r2SCAN+rVV10 predicts that the reaction 1/2 F2(g) → F(surface) on initially bare Si(100), with buckled dimers (p(2×2)), after adsorbing 1.7 F per nm² (1.18 nm² cell) (remark: this method missed its lab check on metals) has a mean energy change of the reaction on going from zero to this coverage of -4.86 eV.